Computed values

1. Co (space group Fm-3m), free-standing 1.4 nm thick (111) film, 7 atomic layers, 300 K, current along [10-1], by projection on atomic spheres: GGA-PBEsol fraction of the ballistic conductance carried by layer 1 from the top 14.5 %, fraction of the ballistic conductance carried by layer 2 from the top 11.8 %, fraction of the ballistic conductance carried by layer 3 from the top 16.9 %, fraction of the ballistic conductance carried by layer 4 from the top 13.6 %
2. Ru (space group P63/mmc), free-standing 2.99 nm thick (0001) film, 14 atomic layers, with 7.9 O atoms/nm² adsorbed in an ordered layer on the top face, 300 K, current along [11-20], by projection on atomic spheres: r²SCAN (remark: a slightly lower magnetic state may exist) fraction of the ballistic conductance carried by layer 6 from the top 6.9 %, fraction of the ballistic conductance carried by layer 7 from the top 7.3 %, fraction of the ballistic conductance carried by layer 8 from the top 7.2 %, fraction of the ballistic conductance carried by layer 9 from the top 6.8 %, fraction of the ballistic conductance carried by layer 10 from the top 7.2 %, fraction of the ballistic conductance carried by layer 11 from the top 6.9 %
3. molybdenum (space group Im-3m), substrate-free layer, 1.1 nm thick, parallel to the (100) plane, 7 atomic planes, ordered array of 10.1 N adatoms per nm² on the upper surface, at 300 K, current flow in the [001] direction, resolved by projecting onto atom-centered spheres: r²SCAN (remark: magnetic here, unlike the bulk, perhaps spuriously; another spin state competes) fraction of the ballistic conductance carried by layer 6 from the top 6.6 %, fraction of the ballistic conductance carried by layer 7 from the top 28.7 %
4. titanium nitride (space group Fm-3m), substrate-free layer, 0.64 nm thick, parallel to the (100) plane, 3 atomic planes, ordered array of 5.6 Cl adatoms per nm² on the upper surface, at 300 K, current flow in the [011] direction, resolved by projecting onto atom-centered spheres: r²SCAN fraction of the ballistic conductance carried by the adsorbed Cl atoms 0.4 %, relative contribution of atomic layer 1 from the top (titanium and nitrogen) to the ballistic conductance 21.6 %, relative contribution of atomic layer 2 from the top (titanium and nitrogen) to the ballistic conductance 40.5 %, relative contribution of atomic layer 3 from the top (titanium and nitrogen) to the ballistic conductance 37.5 %
5. CuAl2 (space group I4/mcm), free-standing 1.1 nm thick (100) film, 11 atomic layers, both faces Al-terminated and cut 1.09 Å above the next Al layer, 300 K, current along [001], by projection on atomic spheres: r²SCAN G_layer/G_total (ballistic, layer 1 from the top, Al) 6.4 %, G_layer/G_total (ballistic, layer 2 from the top, Al) 7.2 %, G_layer/G_total (ballistic, layer 3 from the top, Cu) 15.8 %, G_layer/G_total (ballistic, layer 4 from the top, Al) 6.0 %, G_layer/G_total (ballistic, layer 5 from the top, Al) 6.3 %, G_layer/G_total (ballistic, layer 6 from the top, Cu) 16.5 %
6. tungsten disilicide (space group I4/mmm), substrate-free layer, 1.14 nm thick, parallel to the (110) plane, 5 monolayers, 300 K, transport along [1-1-1], projected onto atomic spheres: r²SCAN relative contribution of atomic layer 1 from the top (tungsten and silicon) to the ballistic conductance 34.7 %, relative contribution of atomic layer 2 from the top (tungsten and silicon) to the ballistic conductance 10.3 %, relative contribution of atomic layer 3 from the top (tungsten and silicon) to the ballistic conductance 10.0 %
7. MoP (space group P-6m2), free-standing 1.68 nm thick (10-10) film, 12 atomic layers, unlike faces with the top one P-terminated, 300 K, current along [0001], by projection on atomic spheres: r²SCAN G_layer/G_total (ballistic, layer 1 from the top, P) 4.0 %, G_layer/G_total (ballistic, layer 2 from the top, Mo) 25.1 %, G_layer/G_total (ballistic, layer 3 from the top, P) 1.4 %, G_layer/G_total (ballistic, layer 4 from the top, Mo) 13.5 %, G_layer/G_total (ballistic, layer 5 from the top, P) 1.3 %, G_layer/G_total (ballistic, layer 6 from the top, Mo) 12.5 %
8. nickel monosilicide (space group Pnma), substrate-free layer, 0.77 nm thick, parallel to the (100) plane, 12 atomic layers, Si termination top and bottom, bulk-truncated d12(Si–Ni) = 0.87 Å, ordered O adatoms (5.4 nm⁻²) on the top face only, 300 K, I ∥ [010], site-projected within atomic spheres: r²SCAN G_layer/G_total (ballistic, layer 12 from the top, Si) 4.4 %